Simulation summary

[hybrid DFT (HSE06)] As3PSi2Zn2 [C2], Te incorporated on the P sublattice, 1-in-4 replacement: calculated HOMO-LUMO energy gap ΔE_HL = 0.000 eV
[r²SCAN-L] inverse trirutile Cr2WO6 [P42/mnm], neutral W-on-Cr antisite, 36-atom cell (remark: not the ground state; doubtful: the moment doesn't fit the electron count, so bands are partly filled on this k-mesh): calculated HOMO-LUMO energy gap ΔE_HL = 0.000 eV
[r²SCAN+D3(BJ)] AlGaPSb [P2/m], neutral vacant Ga site, 32-atom host supercell: calculated HOMO-LUMO energy gap ΔE_HL = 0.000 eV
[r²SCAN+D3(BJ)] 2H-WS2 [P63/mmc], Mn substituting for W, 1 in 8: calculated HOMO-LUMO energy gap ΔE_HL = 0.000 eV
[r²SCAN+rVV10] GeSb2Te4 [R3m], B substituting for Sb (site 1 of 2), 1 in 8: calculated HOMO-LUMO energy gap ΔE_HL = 0.130 eV
[hybrid DFT (HSE06)] Bi3STe2 [P-3m1], Br incorporated on the S sublattice, 1-in-6 replacement: calculated HOMO-LUMO energy gap ΔE_HL = 0.000 eV
[DFT (LDA)] AsGa8Sb7 [P2], neutral antisite As on the Ga sublattice (site 2 of 4), 32-atom host supercell: calculated HOMO-LUMO energy gap ΔE_HL = 0.000 eV
[r²SCAN+rVV10] Bi8Te3 [C2/m], In incorporated on the Bi sublattice (site 4 of 4), 1-in-24 replacement: calculated HOMO-LUMO energy gap ΔE_HL = 0.000 eV